Rb$_2$ZrBr$_5$Cl (space group No. 107) by GGA-PBEsol -> volume 32.6 A^3/atom
Ti$_5$Ru$_4$Cu (space group No. 83), neutral nitrogen interstitial defect, 30-atom supercell, elemental reference states by GGA-PBEsol -> defect formation enthalpy ΔH$_f$ -1.42 eV
CrCu$_8$ (space group No. 139) by MACE-MPA-0 (machine-learned potential) -> lowest optical phonon frequency at Γ (imaginary shown as negative) 131.2 1/cm
CsIBrF (space group No. 139) by mTASK -> conduction-band effective mass 0.51 mₑ